When CCOH adsorbed on Ru(10-15) is calculated with rev-vdW-DF2, the shortest bond from adsorbate C to surface Ru is 2.03 Å, the C-C bond length within the adsorbate is 1.43 Å, the C-O bond length within the adsorbate is 1.36 Å and the O-H bond length within the adsorbate is 0.98 Å.